Simulation summary

Task: estimate the DFT (PBE) result for AlB3N2P2 (Imm2, #44).
Answer: electron effective mass 0.67 electron masses

Q: What does PBE+D3(BJ) give for SiS2 (P21/c, #14)?
A: The electron effective mass is 0.57 electron masses.